Simulation summary

r²SCAN predicts that an O atom (bonded to 2 In, 1 Ga and 1 Zn; 3.64 Å from the defect) at an O vacancy holding two H (charge +2; as one H on metal and a hydroxyl; the missing O was bonded to 1 In, 1 Ga and 1 Zn; nearest metals In at 2.0 Å, Ga at 2.0 Å, Zn at 2.5 Å, Zn at 2.9 Å and Ga at 2.9 Å) in amorphous InGaZnO4 generated with a cooling rate of 3 K/ps (remark: not checked against measurements; a learned potential made the glass; without the cell's charged background, about 0.2 eV higher per unit of positive charge; with the core hole its sign may differ) has an initial-state chemical shift of the O 1s binding energy from its mean in the defect-free film of 0.73 eV and an initial-state oxygen 1s core-electron binding energy minus that of the same atom without the defect of 0.35 eV.

GGA-PBEsol predicts that the band of the scissor of NH2 bonded to Si (4 modes per cell) at the reacting site after the step N-H* + HfCl4 → N-HfCl3* + HCl on (101) facet of SiO2 (α-cristobalite) terminated by NH2 at an areal density of 4.9 nm⁻² (1.6 nm² surface cell) (remark: not checked against measurements; one of several forms of this termination; the product may have lower forms; rough, from few k-points) has an in-plane IR intensity per cell (x + y) of 21 km/mol.